According to PBEsol0, Sc2Ge2Te5 in P-3m1 (-1% uniaxial strain along [1-100]) has a calculated bandgap of 1.6 eV.

According to HSE06@PBE, MgO6Zn5 in Cm (uniaxially strained by -2% along [100]) has a calculated bandgap of 2.9 eV.

According to PBEsol+U, HgSe2Zn in P3m1 has a calculated bandgap of 0.0 eV.

At the DFT-HSE06 level, O4SiTi in Cmmm shows a calculated bandgap of 2.6 eV.